DFT results

Ga2AlN2P in Imm2; PET-MAD-S 1.6 (machine-learned potential) (remark: without LO-TO splitting); top optical phonon 665 cm-1
Pb4Cd3TeS2Se4 in Cm; r2SCAN (remark: doubtful: the cell and its end members may not have kept one structure); energy of mixing from Pb4Cd3S3Se4 and Pb4Cd3Te3Se4 in the Cm structure 0.250 meV/atom